DFT results

compound & symmetry & system & theory & remark & heat of formation [eV/atom] \\
\hline
ordered Rb0.5Li0.5HBrCl & C2 & ordered, space group C2, 44% unlike pairs & HSE06 & - & -1.17 \\
KTlRuF6 & F-43m & - & WC & doubtful: it includes the strain energy of another functional's geometry & -2.03 \\
Zn2TaN3 & C2/m & - & PBEsol & - & -0.40 \\
Zr8NiPdGa2 & P422 & - & r2SCAN & - & -0.45 \\
Nb2Fe3Pt3 & Pmmm & - & PBEsol & - & -0.42 \\
WCu2Co & R-3m & - & r2SCAN & - & 0.37 \\
Na2ZnCdAs2 & P-4m2 & - & PET-OMat-S (machine-learned potential) & - & -0.36 \\
Sr3MnO & Pm-3m & - & r2SCAN & - & -1.02 \\
Mn2AgSnSe4 & I-42m & - & MACE-MPA-0 (machine-learned potential) & - & -0.36 \\
Li3PSe4 & I-42m & - & vdW-DF3-opt1 & - & -0.77 \\
ordered Mg0.25Hg0.75Se & R3m & - & PBEsol+SOC & doubtful: it includes the strain energy of another functional's geometry & -0.46 \\
K2AgBr7 & I4/mmm & - & r2SCAN & - & -0.98 \\
Sr2BiSbO2S3 & P-1 & ordered, space group P-1, 60% unlike pairs & MACE-MPA-0 (machine-learned potential) & - & -1.61 \\
PtAg3 & I4/mmm & - & r²SCAN+SOC & - & 0.01 \\
TiV5Cr2 & I4/mmm & - & MACE-MPA-0 (machine-learned potential) & - & 0.02 \\
Ti4RuRh & P4/mmm & - & HSE06 & doubtful: it includes the strain energy of another functional's geometry & -0.71 \\
NaBiTi2O6 & C2/c & - & r2SCAN & - & -2.60 \\
FeCoPBr & Pmm2 & - & LDA & doubtful: it includes the strain energy of another functional's geometry & -0.21 \\
Cs2PtTeO6 & P-3m1 & - & r²SCAN-L & - & -1.28 \\
PbTi2SnO6 & Fm-3m & - & WC & doubtful: it includes the strain energy of another functional's geometry & -2.30 \\
AlNb4Mo5 & P4/mmm & - & HSE06 & doubtful: it includes the strain energy of another functional's geometry & -0.11 \\
ThSi2-type YSi2 & - & - & PBEsol & - & -0.63 \\
V3PdN & Pm-3m & - & HSE06 & - & -0.67 \\
Sc2Re2BC2 & P1 & - & rVV10 & doubtful: it includes the strain energy of another functional's geometry & -0.36 \\